Hf2VS2Se4 (P-3m1), -1.6% uniaxial strain along [0001] by HSE06+D3(BJ) → max. atomic spin moment m_s 1.316 μB, ΔE vs. the undeformed cell 1.073 meV/atom, tension-positive uniaxial stress -1.006 GPa
DyGaH4F2 (I4/mmm, #139) by PBEsol+SOC → max. atomic spin moment m_s 4.639 μB, largest orbital moment magnitude on any atom 2.733 μB
CoAl2SeO8 (Cmmm, #65) by HSE06 → max. atomic spin moment m_s 0.854 μB
Rb2MnCl4 (I4/mmm, #139) by rSCAN → max. atomic spin moment m_s 4.451 μB; vs measured: ordered moment = 4.4 μB (tetragonal, for Mn, 4.2 K)
CaFeOS (Cmc2_1, #36) by WC → max. atomic spin moment m_s 3.319 μB
Mg6MnO8 (Fm-3m), -1% uniaxial strain along [001] by PBEsol → max. atomic spin moment m_s 2.746 μB, spin-orbit-induced magnetic anisotropy energy (positive for an easy axis) 0.000 meV/atom, magnetocrystalline anisotropy energy per unit volume (positive values favor an easy axis) -0.003 MJ/m³, ΔE vs. the undeformed cell 0.796 meV/atom, tension-positive uniaxial stress -2.465 GPa
CaCuO2 (Pmmn) by r2SCAN → max. atomic spin moment m_s 0.622 μB; vs measured: CaCuO2 (P4/mmm): ordered moment = 0.51 μB (for Cu)
MgMnSe2 (P-4m2, #115) by PBEsol → max. atomic spin moment m_s 4.278 μB, spin-orbit-induced magnetic anisotropy energy (positive for an easy axis) 0.026 meV/atom, magnetocrystalline anisotropy energy per unit volume (positive values favor an easy axis) 0.163 MJ/m³, orbital magnetic moment of the most magnetic element 0.012 μB
SrV2MoO8 (C2/m), -1.5% biaxial strain in the (010) plane by HSE06 → max. atomic spin moment m_s 1.515 μB
AmOBr, two-dimensional crystal, in-plane strain: +0.75%, biaxial by LDA+U+SOC → max. atomic spin moment m_s 5.696 μB, largest orbital moment magnitude on any atom 1.702 μB
InZnVF6 (P312, #149), ferromagnetic by HSE06 → max. atomic spin moment m_s 1.906 μB
Sr3NiN2O (P4/mmm) by HSE06 → max. atomic spin moment m_s 1.214 μB